At the r2SCAN+U level, MnCu2AsO6 (space group #1) shows an electron occupation of the 3d subshell per copper atom of 9.2, a VBM-referenced center of mass of the occupied Cu 3d partial DOS of -3.58 eV, an electron occupation of the 3d subshell per manganese atom of 4.9, a VBM-referenced center of mass of the occupied Mn 3d partial DOS of -3.71 eV, an electron occupation of the 4s subshell per arsenic atom of 0.7 and a VBM-referenced center of mass of the occupied As 4s partial DOS of -10.19 eV.

At the r2SCAN+rVV10 shifted to the HSE06 gap level, RbNpSeS (space group R3m) shows a calculated absorption onset relative to the band gap of 0.11 eV, an absorption threshold for vertical transitions at α = 10 μm⁻¹ of 1.90 eV, an α_dir(589 nm) of 19 per μm and a maximum theoretical PV efficiency for a 0.5-micrometer-thick absorber (direct absorption only) of 27.7 %.

According to r2SCAN+U, TaCrYO6 (space group #163) has a Vzz at the Ta nucleus of 13.3 ×10²¹ V/m², a (Vxx − Vyy)/Vzz at the Ta site of 0.00, a Ta quadrupolar coupling magnitude of 1018 MHz, a highest nuclear quadrupole resonance frequency of tantalum of 218 MHz, a Vzz at the O nucleus of 3.59 ×10²¹ V/m² and a (Vxx − Vyy)/Vzz at the O site of 0.30.

At the DFT (r2SCAN) level, C14H19N3O3 (space group #2) shows a band gap Eg neglecting spin-orbit coupling (r2SCAN) of 3.08 eV.

According to DFT (r2SCAN), TiNa2Se3 (space group #11) has a dNN(Ti–Se) of 2.38 Å and a dNN(Na–Se) of 2.90 Å.

At the DFT (r2SCAN) level, Pd9TiY2 (space group #123) shows a shortest Pd–Pd distance of 2.72 Å, a dNN(Ti–Pd) of 2.72 Å and a dNN(Y–Pd) of 2.85 Å.

At the r2SCAN+rVV10 level, vacancy-ordered double perovskite cesium tin(IV) chloride shows a VBM-referenced center of mass of the occupied Cl 3p partial DOS of -1.12 eV.

At the DFT (r2SCAN) level, GdAl2 (space group Fd-3m) shows a N(EF) of 0.34 per eV per atom.

According to DFT (r2SCAN), Nb6RhSn (space group Pm-3) has a real part of the dielectric constant at a wavelength of 633 nm of -8.8 and an imaginary part of the relative permittivity at 633 nm of 33.

According to DFT (r2SCAN), LaCu2Ga (space group R-3m) has a dNN(Cu–Ga) of 2.49 Å and a dNN(La–Cu) of 2.98 Å.

According to r2SCAN+rVV10 shifted to the HSE06 gap, C7H8IN (space group #19) has a refractive index n along [100] at λ = 589 nm of 1.84, a refractive index along the b axis at 589 nm of 1.87 and a refractive index at 589 nm for light polarized along c of 1.97.

At the DFT (r2SCAN) level, PtNi5 (space group #38) shows an E_f of 0.0 eV/atom.

At the DFT (r2SCAN) level, Sc6Ni5Zn (space group Cmmm) shows an intensity reflection coefficient at 450 nm of 39 %, an intensity reflection coefficient at 550 nm of 33 %, an intensity reflection coefficient at 633 nm of 35 % and an intensity reflection coefficient at 650 nm of 37 %.

At the hybrid DFT (HSE06) level, VRbOF3 (space group #55) shows a calculated Eg^dir of 4.38 eV.

According to DFT (r2SCAN), Zn2AuCa8 (space group #12) has a K/μ of 2.20, a longitudinal wave speed cL of 3.64 km s⁻¹, a shear-wave speed cs of 1.94 km s⁻¹, an average sound velocity of 2.16 km s⁻¹, a Debye temp. of 204 K and a lower limit of lattice thermal conductivity of 0.42 W m⁻¹ K⁻¹.

According to DFT (r2SCAN), Sr5Si3 (space group #140) has an average Bader charge of Sr of 1.27 e and an average Bader charge of Si of -2.11 e.